Simulation summary

Calculations on the CdI₂/SnSe₂ vdW heterojunction with r2SCAN+rVV10 with HSE06 band edges (remark: this method failed a lab check: barrier for holes) yield a valence band offset ΔEv (positive if lower in CdI₂) of 0.179 eV.